r²SCAN predicts that cobalt on the Sc sublattice at the Σ5 (310)[001] symmetric tilt grain boundary in L1₂-ordered Al3Sc (solute coverage 1.89 atoms/nm²) has a minimum Co-Al distance of 2.31 Å, a minimum Co-Sc distance of 2.54 Å and an increase in normal expansion over the pure, solute-free grain boundary of -0.11 Å.

r²SCAN gives CoAl (Pm-3m) (in hydrostatic tension) (remark: run without spin, though a magnetic state lies lower at the highest stress) a min. Co-Al distance at max. stress (neighbors defined at zero strain) of 2.83 Å, a length of the longest original Co–Al bond at the stress maximum of 2.83 Å, a d_min(Co–Co) at peak stress (neighbor pairs of the unstrained lattice) of 3.27 Å, a d_max(Co–Co) at peak stress over the neighbour pairs of the undeformed lattice of 3.27 Å, a d_min(Al–Al) at peak stress (neighbor pairs of the unstrained lattice) of 3.27 Å and a d_max(Al–Al) at peak stress over the neighbour pairs of the undeformed lattice of 3.27 Å.